Computed values

## CsNa5Se3 (space group Cmcm)
r²SCAN+rVV10 results
electron density of states mass: 0.25 m_e
effective density of conduction states at 300 K: 3.2e+18 per cm³
distance to the next conduction band: 1.26 eV
hole mass: 2.3 m_e
hole density of states mass: 7.2 m_e
effective density of valence states at 300 K: 4.8e+20 per cm³

## PbAc2Br2 (space group R-3m)
r²SCAN+rVV10 results
electron density of states mass: 1.1 m_e
effective density of conduction states at 300 K: 3.1e+19 per cm³
distance to the next conduction band: 1.60 eV
hole mass: 1.4 m_e
hole density of states mass: 3.0 m_e
effective density of valence states at 300 K: 1.3e+20 per cm³

## Rb2KNi2F7 (space group I4/mmm)
r²SCAN+U results
electron density of states mass: 8.1 m_e
effective density of conduction states at 300 K: 5.7e+20 per cm³
distance to the next conduction band of its spin: 0.00 eV
hole mass: 40 m_e
hole density of states mass: 34 m_e
effective density of valence states at 300 K: 5.1e+21 per cm³

## Zr2FePdSb2 (space group I-42d)
r2SCAN results
electron density of states mass: 1.6 m_e
effective density of conduction states at 300 K: 5.2e+19 per cm³
distance to the next conduction band: 0.00 eV
hole mass: 1.8 m_e
hole density of states mass: 5.3 m_e
effective density of valence states at 300 K: 3.1e+20 per cm³

## Sr2Pb2CuFeO6 (space group Pmc2_1)
r²SCAN+U results
electron density of states mass: 1.2 m_e
effective density of conduction states at 300 K: 3.4e+19 per cm³
distance to the next conduction band of its spin: 0.06 eV
hole mass: 0.70 m_e
hole density of states mass: 1.5 m_e
effective density of valence states at 300 K: 4.4e+19 per cm³

## AgMg2InSe4 (space group Cm)
r²SCAN+rVV10 results
electron density of states mass: 0.15 m_e
effective density of conduction states at 300 K: 1.5e+18 per cm³
distance to the next conduction band: 1.76 eV
hole mass: 0.81 m_e
hole density of states mass: 2.4 m_e
effective density of valence states at 300 K: 9.5e+19 per cm³

## CuTa2O6 (space group Pmmm)
r2SCAN results
electron density of states mass: 1.5 m_e
effective density of conduction states at 300 K: 4.4e+19 per cm³
distance to the next conduction band of its spin: 0.24 eV
distance to the conduction bottom of the other spin: 0.08 eV
hole mass: 3.4 m_e
hole density of states mass: 1.9 m_e

## Rb4CeDy3S8 (space group R-3m)
r²SCAN+rVV10 results
electron density of states mass: 0.88 m_e
effective density of conduction states at 300 K: 2.1e+19 per cm³
distance to the next conduction band of its spin: 0.00 eV
distance to the conduction bottom of the other spin: 0.04 eV
hole density of states mass: 16 m_e
effective density of valence states at 300 K: 1.6e+21 per cm³